Calculated properties

ZrPbO4 in I41md, (110) surface, 4.9 Å film by HSE → mean nearest-neighbour (NN) spacing 2.005 Å, height difference between the highest and lowest nuclei in the film 4.542 Å, minimum interatomic distance 1.944 Å
VNb4C5 in C2/m, (110) slab, 8.8 Å film by r²SCAN → mean nearest-neighbour (NN) spacing 2.066 Å, height difference between the highest and lowest nuclei in the film 7.946 Å, minimum interatomic distance 1.889 Å